DFT results

When a Si atom (bonded to 2 F, and to 2 Si of the surface) of intact adsorbed SiF2 on clean (001)-oriented C54 TiSi2 surface (coverage 0.64 per nm²) is calculated with r2SCAN+rVV10 (remark: the thin slab distorts; the surface is metastable, as it has a lower form; a bond of the surface opens), the shortest bond length Si-F is 1.60 Å, the longest bond length Si-F is 1.73 Å, the shortest bond length Si-Si (to the surface) is 2.28 Å, the longest bond length Si-Si (to the surface) is 2.29 Å and the height above the adsorbate-free surface's top heavy atom is 1.8 Å.